Cs₂I₆KLa (#146), at the lattice parameters of KLaTl₂I₆
functional: PBEsol
remark: without LO-TO splitting
highest zone-center phonon frequency: 161 cm⁻¹

OPb (#194), at the lattice parameters of BaO
functional: PBEsol
remark: without LO-TO splitting
highest zone-center phonon frequency: 298 cm⁻¹

AlLaSSe (#6), -1.6% (001) biaxial strain
functional: HSE06
remark: without LO-TO splitting
highest zone-center phonon frequency: 333 cm⁻¹

CuRuZn (#129)
functional: PET-MAD-S 1.6 (machine-learned potential)
remark: without LO-TO splitting
highest zone-center phonon frequency: 261 cm⁻¹

AcAgOSe (#129), (110)-plane biaxial strain: +1.5%, cell clamped out of plane
functional: r2SCAN+D3(BJ)
remark: without LO-TO splitting
highest zone-center phonon frequency: 422 cm⁻¹

Al₂AsInP₂ (#156)
functional: PET-MAD-S 1.6 (machine-learned potential)
remark: without LO-TO splitting
highest zone-center phonon frequency: 432 cm⁻¹

BaO₃Pb (#12)
functional: r²SCAN
remark: without LO-TO splitting
highest zone-center phonon frequency: 549 cm⁻¹

Bi₃Cs₃SSe₃Te₂ (#8)
functional: PET-OMat-S (machine-learned potential)
remark: without LO-TO splitting
highest zone-center phonon frequency: 189 cm⁻¹